When electron transport in Ca6TeSe5 (space group #12) is calculated with HSE06 + spin-orbit coupling, the maximum power factor per unit relaxation time (PF/τ) at room temperature is 10 ×10¹⁰ W/(m K² s), the maximum power factor per unit relaxation time (PF/τ) at 600 K is 28 ×10¹⁰ W/(m K² s) and the maximum power factor per unit relaxation time (PF/τ) at 900 K is 48 ×10¹⁰ W/(m K² s).
We ran HSE06 + spin-orbit coupling on positive charge carriers (holes) in MgTiIrGa (space group #216) and found that its maximum power factor per unit relaxation time (PF/τ) at room temperature is 20 ×10¹⁰ W/(m K² s), its maximum power factor per unit relaxation time (PF/τ) at 600 K is 67 ×10¹⁰ W/(m K² s) and its maximum power factor per unit relaxation time (PF/τ) at 900 K is 110 ×10¹⁰ W/(m K² s).
When electron transport in Sn3TeSeS (space group #11) is calculated with HSE06 + spin-orbit coupling, the maximum power factor per unit relaxation time (PF/τ) at room temperature is 4.1 ×10¹⁰ W/(m K² s), the maximum power factor per unit relaxation time (PF/τ) at 600 K is 15 ×10¹⁰ W/(m K² s) and the maximum power factor per unit relaxation time (PF/τ) at 900 K is 29 ×10¹⁰ W/(m K² s).
When positive charge carriers (holes) in Cu2GeS3 (space group #44) is calculated with HSE06 + spin-orbit coupling, the maximum power factor per unit relaxation time (PF/τ) at room temperature is 11 ×10¹⁰ W/(m K² s), the maximum power factor per unit relaxation time (PF/τ) at 600 K is 22 ×10¹⁰ W/(m K² s) and the maximum power factor per unit relaxation time (PF/τ) at 900 K is 36 ×10¹⁰ W/(m K² s).
We ran HSE06 + spin-orbit coupling on electron transport in Ta2FePtSn2 (space group #122) and found that its peak τ-scaled power factor σS²/τ at 600 K under the constraint abs(S) ≥ 100 μV K⁻¹ is 20 ×10¹⁰ W/(m K² s).
We ran HSE06 + spin-orbit coupling on holes in Y3TaO7 (space group C2221) and found that its maximum power factor per unit relaxation time (PF/τ) at room temperature is 6.3 ×10¹⁰ W/(m K² s), its maximum power factor per unit relaxation time (PF/τ) at 600 K is 16 ×10¹⁰ W/(m K² s) and its maximum power factor per unit relaxation time (PF/τ) at 900 K is 22 ×10¹⁰ W/(m K² s).
When electron transport in rock-salt BaTe is calculated with HSE06 + spin-orbit coupling, the maximum power factor per unit relaxation time (PF/τ) at room temperature is 10 ×10¹⁰ W/(m K² s), the maximum power factor per unit relaxation time (PF/τ) at 600 K is 28 ×10¹⁰ W/(m K² s) and the maximum power factor per unit relaxation time (PF/τ) at 900 K is 51 ×10¹⁰ W/(m K² s).
We ran HSE06 + spin-orbit coupling on electrons in Al(OH)3 (space group P212121) and found that its maximum power factor per unit relaxation time (PF/τ) at room temperature is 2.7 ×10¹⁰ W/(m K² s), its maximum power factor per unit relaxation time (PF/τ) at 600 K is 7.6 ×10¹⁰ W/(m K² s) and its maximum power factor per unit relaxation time (PF/τ) at 900 K is 14 ×10¹⁰ W/(m K² s).
When holes in CdTe (space group P6422) is calculated with HSE06 + spin-orbit coupling, the maximum power factor per unit relaxation time (PF/τ) at room temperature is 9.0 ×10¹⁰ W/(m K² s), the maximum power factor per unit relaxation time (PF/τ) at 600 K is 18 ×10¹⁰ W/(m K² s) and the maximum power factor per unit relaxation time (PF/τ) at 900 K is 27 ×10¹⁰ W/(m K² s).
We ran HSE06 + spin-orbit coupling on electron transport in PbZrO3 (space group #8) and found that its peak τ-scaled power factor σS²/τ at 600 K under the constraint abs(S) ≥ 100 μV K⁻¹ is 7.4 ×10¹⁰ W/(m K² s) and its peak τ-scaled power factor σS²/τ at 900 K under the constraint abs(S) ≥ 100 μV K⁻¹ is 15 ×10¹⁰ W/(m K² s).
We ran HSE06 + spin-orbit coupling on positive charge carriers (holes) in Al2Te5 (space group #12) and found that its maximum power factor per unit relaxation time (PF/τ) at room temperature is 14 ×10¹⁰ W/(m K² s), its maximum power factor per unit relaxation time (PF/τ) at 600 K is 30 ×10¹⁰ W/(m K² s) and its maximum power factor per unit relaxation time (PF/τ) at 900 K is 40 ×10¹⁰ W/(m K² s).
When holes in baddeleyite-type NbON (space group P21/c) is calculated with HSE06 + spin-orbit coupling, the maximum power factor per unit relaxation time (PF/τ) at room temperature is 17 ×10¹⁰ W/(m K² s), the maximum power factor per unit relaxation time (PF/τ) at 600 K is 46 ×10¹⁰ W/(m K² s) and the maximum power factor per unit relaxation time (PF/τ) at 900 K is 64 ×10¹⁰ W/(m K² s).
We ran r2SCAN + spin-orbit coupling on holes in Zr3GeO8 (space group I-42m) and found that its maximum power factor per unit relaxation time (PF/τ) at room temperature is 23 ×10¹⁰ W/(m K² s), its maximum power factor per unit relaxation time (PF/τ) at 600 K is 41 ×10¹⁰ W/(m K² s) and its maximum power factor per unit relaxation time (PF/τ) at 900 K is 44 ×10¹⁰ W/(m K² s).
When electrons in In7GeIrO8 (space group F-43m) is calculated with r2SCAN + spin-orbit coupling (remark: The undoped crystal's own electrons and holes change the coefficient by 10 μV/K or more up to 10¹⁸ per cm³ at 900 K, and the second set's often at heavier doping and lower temperature too. Those values hang on the gap, and on giving electrons and holes the same relaxation time. r2SCAN usually makes a gap too narrow. HSE06 gives these bands a gap of 1.29 eV), the maximum power factor per unit relaxation time (PF/τ) at room temperature is 1.4 ×10¹⁰ W/(m K² s), the maximum power factor per unit relaxation time (PF/τ) at 600 K is 3.8 ×10¹⁰ W/(m K² s) and the maximum power factor per unit relaxation time (PF/τ) at 900 K is 7.1 ×10¹⁰ W/(m K² s).
We ran HSE06 + spin-orbit coupling on electron transport in InGa2AlS6 (space group #15) and found that its peak τ-scaled power factor σS²/τ at room temperature under the constraint abs(S) ≥ 100 μV K⁻¹ is 3.6 ×10¹⁰ W/(m K² s) and its peak τ-scaled power factor σS²/τ at 600 K under the constraint abs(S) ≥ 100 μV K⁻¹ is 21 ×10¹⁰ W/(m K² s).
When positive charge carriers (holes) in MgZnS2 (space group #26) is calculated with HSE06 + spin-orbit coupling, the peak τ-scaled power factor σS²/τ at room temperature under the constraint abs(S) ≥ 100 μV K⁻¹ is 13 ×10¹⁰ W/(m K² s).
When electron transport in enargite-type Cu3PSe4 is calculated with HSE06 + spin-orbit coupling, the peak τ-scaled power factor σS²/τ at room temperature under the constraint abs(S) ≥ 100 μV K⁻¹ is 7.4 ×10¹⁰ W/(m K² s).
When holes in SrIn2 (space group P63/mmc) is calculated with r2SCAN + spin-orbit coupling (remark: The undoped crystal's own electrons and holes change the coefficient by 10 μV/K or more up to 10²⁰ per cm³ at 300 K, up to 10²⁰ at 600 K and up to 10²⁰ at 900 K, and the second set's often at heavier doping and lower temperature too. Those values, of which some even have their sign reversed, hang on the overlap, and on giving electrons and holes the same relaxation time. r2SCAN can close a real gap. HSE06 gives these bands no gap), the maximum power factor per unit relaxation time (PF/τ) at room temperature is 1.9 ×10¹⁰ W/(m K² s), the maximum power factor per unit relaxation time (PF/τ) at 600 K is 7.0 ×10¹⁰ W/(m K² s) and the maximum power factor per unit relaxation time (PF/τ) at 900 K is 12 ×10¹⁰ W/(m K² s).
When electrons in Si2Se3S (space group Cm) is calculated with HSE06 + spin-orbit coupling, the maximum power factor per unit relaxation time (PF/τ) at room temperature is 4.9 ×10¹⁰ W/(m K² s), the maximum power factor per unit relaxation time (PF/τ) at 600 K is 13 ×10¹⁰ W/(m K² s) and the maximum power factor per unit relaxation time (PF/τ) at 900 K is 25 ×10¹⁰ W/(m K² s).
We ran r2SCAN + spin-orbit coupling on positive charge carriers (holes) in alpha-Zn3(BO3)(PO4) and found that its maximum power factor per unit relaxation time (PF/τ) at room temperature is 15 ×10¹⁰ W/(m K² s), its maximum power factor per unit relaxation time (PF/τ) at 600 K is 17 ×10¹⁰ W/(m K² s) and its maximum power factor per unit relaxation time (PF/τ) at 900 K is 17 ×10¹⁰ W/(m K² s).
We ran HSE06 + spin-orbit coupling on positive charge carriers (holes) in Na2AuBi (space group #63) and found that its peak τ-scaled power factor σS²/τ at room temperature under the constraint abs(S) ≥ 100 μV K⁻¹ is 12 ×10¹⁰ W/(m K² s).
We ran HSE06 on electron transport in Hf7TiO16 (space group #2) (remark: The electrons are so heavy that they may hop rather than move in bands, which the calculation assumes) and found that its maximum power factor per unit relaxation time (PF/τ) at room temperature is 1.4 ×10¹⁰ W/(m K² s), its maximum power factor per unit relaxation time (PF/τ) at 600 K is 1.3 ×10¹⁰ W/(m K² s) and its maximum power factor per unit relaxation time (PF/τ) at 900 K is 1.2 ×10¹⁰ W/(m K² s).
We ran r2SCAN + spin-orbit coupling on electron transport in BiRhTeO6 (space group #163) (remark: The undoped crystal's own electrons and holes change the coefficient by 10 μV/K or more up to 10¹⁸ per cm³ at 900 K, and the second set's often at heavier doping and lower temperature too. Those values hang on the gap, and on giving electrons and holes the same relaxation time. r2SCAN usually makes a gap too narrow. HSE06 gives these bands a gap of 2.36 eV) and found that its maximum power factor per unit relaxation time (PF/τ) at room temperature is 15 ×10¹⁰ W/(m K² s), its maximum power factor per unit relaxation time (PF/τ) at 600 K is 31 ×10¹⁰ W/(m K² s) and its maximum power factor per unit relaxation time (PF/τ) at 900 K is 39 ×10¹⁰ W/(m K² s).
When electron transport in C12H10Br4Hg2N4 (space group #2) is calculated with HSE06 + spin-orbit coupling, the maximum power factor per unit relaxation time (PF/τ) at room temperature is 6.7 ×10¹⁰ W/(m K² s), the maximum power factor per unit relaxation time (PF/τ) at 600 K is 7.0 ×10¹⁰ W/(m K² s) and the maximum power factor per unit relaxation time (PF/τ) at 900 K is 5.8 ×10¹⁰ W/(m K² s).
When positive charge carriers (holes) in Bi2Te3 (space group #160) is calculated with HSE06 + spin-orbit coupling, the maximum power factor per unit relaxation time (PF/τ) at room temperature is 15 ×10¹⁰ W/(m K² s), the maximum power factor per unit relaxation time (PF/τ) at 600 K is 43 ×10¹⁰ W/(m K² s) and the maximum power factor per unit relaxation time (PF/τ) at 900 K is 70 ×10¹⁰ W/(m K² s).
We ran HSE06 + spin-orbit coupling on electron transport in GeSb2Te4 (space group #55) and found that its maximum power factor per unit relaxation time (PF/τ) at room temperature is 8.7 ×10¹⁰ W/(m K² s), its maximum power factor per unit relaxation time (PF/τ) at 600 K is 26 ×10¹⁰ W/(m K² s) and its maximum power factor per unit relaxation time (PF/τ) at 900 K is 44 ×10¹⁰ W/(m K² s).
We ran r2SCAN + spin-orbit coupling on positive charge carriers (holes) in Sr4Nb2O9 (space group #176) (remark: The holes are so heavy that they may hop rather than move in bands, which the calculation assumes) and found that its maximum power factor per unit relaxation time (PF/τ) at room temperature is 12 ×10¹⁰ W/(m K² s), its maximum power factor per unit relaxation time (PF/τ) at 600 K is 11 ×10¹⁰ W/(m K² s) and its maximum power factor per unit relaxation time (PF/τ) at 900 K is 11 ×10¹⁰ W/(m K² s).
When electron transport in NaCl-type CsBr is calculated with r2SCAN + spin-orbit coupling, the maximum power factor per unit relaxation time (PF/τ) at room temperature is 5.0 ×10¹⁰ W/(m K² s), the maximum power factor per unit relaxation time (PF/τ) at 600 K is 19 ×10¹⁰ W/(m K² s) and the maximum power factor per unit relaxation time (PF/τ) at 900 K is 40 ×10¹⁰ W/(m K² s).
When electron transport in Sr2ZnMoO6 (space group #87) is calculated with HSE06 + spin-orbit coupling, the maximum power factor per unit relaxation time (PF/τ) at room temperature is 16 ×10¹⁰ W/(m K² s), the maximum power factor per unit relaxation time (PF/τ) at 600 K is 35 ×10¹⁰ W/(m K² s) and the maximum power factor per unit relaxation time (PF/τ) at 900 K is 42 ×10¹⁰ W/(m K² s).
When positive charge carriers (holes) in GeSiS4 (space group #82) is calculated with HSE06 + spin-orbit coupling, the maximum power factor per unit relaxation time (PF/τ) at room temperature is 28 ×10¹⁰ W/(m K² s), the maximum power factor per unit relaxation time (PF/τ) at 600 K is 48 ×10¹⁰ W/(m K² s) and the maximum power factor per unit relaxation time (PF/τ) at 900 K is 52 ×10¹⁰ W/(m K² s).
We ran r2SCAN + spin-orbit coupling on electron transport in SnGeO4 (space group #109) and found that its maximum power factor per unit relaxation time (PF/τ) at room temperature is 2.0 ×10¹⁰ W/(m K² s), its maximum power factor per unit relaxation time (PF/τ) at 600 K is 5.5 ×10¹⁰ W/(m K² s) and its maximum power factor per unit relaxation time (PF/τ) at 900 K is 10 ×10¹⁰ W/(m K² s).
We ran r2SCAN + spin-orbit coupling on positive charge carriers (holes) in K3BP2 (space group #15) and found that its maximum power factor per unit relaxation time (PF/τ) at room temperature is 11 ×10¹⁰ W/(m K² s), its maximum power factor per unit relaxation time (PF/τ) at 600 K is 22 ×10¹⁰ W/(m K² s) and its maximum power factor per unit relaxation time (PF/τ) at 900 K is 27 ×10¹⁰ W/(m K² s).